DFT results

HfSiO4 (space group I41/amd), interstitial Fe by HSE06 (remark: a lower state may be missing; this method missed its lab check on levels) -> ZPL (h⁺ capture at q = +1) 3.83 eV, relaxation energy E_rel (hole capture, initial charge +1) 1.07 eV, avg. phonon energy (h⁺ capture at q = +1) 71 meV, lower-bound estimate of the Huang–Rhys parameter S for hole trapping in charge state +1 15.1, ΔEb (classical, nonradiative hole capture, q = +1) 1.77 eV, emission maximum assuming radiative hole capture by a center of charge +1 2.76 eV
Ga7AlAs8 (space group F-43m), Sr on Ga's site, an ordered alloy, on the 24g site with 4 As neighbours at a mean 2.46 Å by HSE06 (remark: may be too deep; not checked against measurements) -> ZPL (e⁻ capture at q = 0) 1.08 eV
CN₄Si₂ (space group #41), silicon-site iron by DD-RSH-CAM (remark: this method missed its lab check on levels) -> ZPL (h⁺ capture at q = -2) 5.06 eV, relaxation energy E_rel (hole capture, initial charge -2) 0.88 eV, avg. phonon energy (h⁺ capture at q = -2) 111 meV, lower-bound estimate of the Huang–Rhys parameter S for hole trapping in charge state -2 7.9, ΔEb (classical, nonradiative hole capture, q = -2) 4.97 eV, emission maximum assuming radiative hole capture by a center of charge -2 4.18 eV
Al₂MgO₄ spinel (space group #227), aluminum-site cerium by r²SCAN with HSE06 band edges (remark: not checked against measurements) -> ZPL (h⁺ capture at q = 0) 4.19 eV, relaxation energy E_rel (hole capture, initial charge 0) 1.20 eV, avg. phonon energy (h⁺ capture at q = 0) 77 meV, lower-bound estimate of the Huang–Rhys parameter S for hole trapping in charge state 0 15.6, ΔEb (classical, nonradiative hole capture, q = 0) 1.85 eV, 300 K emission peak width (FWHM) for capture of a VBM hole by the 0 charge state 0.76 eV
zinc blende TeZn, zinc-site bismuth by r²SCAN+rVV10 with HSE06 band edges -> ZPL (h⁺ capture at q = 0) 1.50 eV, relaxation energy E_rel (hole capture, initial charge 0) 0.47 eV, avg. phonon energy (h⁺ capture at q = 0) 9 meV, lower-bound estimate of the Huang–Rhys parameter S for hole trapping in charge state 0 52.2, ΔEb (classical, nonradiative hole capture, q = 0) 0.58 eV, 300 K emission peak width (FWHM) for capture of a VBM hole by the 0 charge state 0.37 eV
rhombohedral LaAlO3 (space group R-3c), W on Al's site by DD-RSH-CAM -> ZPL (h⁺ capture at q = +2) 3.54 eV, relaxation energy E_rel (hole capture, initial charge +2) 1.13 eV, avg. phonon energy (h⁺ capture at q = +2) 90 meV, lower-bound estimate of the Huang–Rhys parameter S for hole trapping in charge state +2 12.6, ΔEb (classical, nonradiative hole capture, q = +2) 1.29 eV, emission maximum assuming radiative hole capture by a center of charge +2 2.41 eV
Al₇N₈Sc (space group #8), aluminum-site palladium, an ordered alloy, on the 2a site with 4 N neighbours at a mean 1.91 Å by r²SCAN with HSE06 band edges -> ZPL (e⁻ capture at q = 0) 2.93 eV, relaxation energy for electron capture in charge state 0 0.96 eV, mean phonon energy ħω for electron capture at q = 0 54 meV, S (Huang–Rhys, lower bound) for e⁻ capture at q = 0 17.6, classical barrier for electron capture by multiphonon emission at a center of charge 0 1.02 eV, luminescence band width at 300 K for capture of an electron by the defect with charge 0 0.61 eV
cubic O₃Sc₂ (space group #206), scandium-site silver, on the 8a site with 6 O neighbours at a mean 2.12 Å by HSE06 -> ZPL (e⁻ capture at q = -1) 3.09 eV, relaxation energy for electron capture in charge state -1 1.26 eV, mean phonon energy ħω for electron capture at q = -1 63 meV, S (Huang–Rhys, lower bound) for e⁻ capture at q = -1 20.1, classical barrier for electron capture by multiphonon emission at a center of charge -1 0.66 eV, photoluminescence peak energy for radiative recombination of a conduction-band electron with the defect in charge state -1 1.83 eV